Crystal	Theory	Remark	Valence band maximum relative to the vacuum level [eV]	Conduction band minimum relative to the vacuum level [eV]
Si(111), with one F on each top Si atom	HSE06+D3(BJ)//r2SCAN+rVV10	an idealized termination; a thin slab's edges, which may be those of its other face	-7.07	-5.48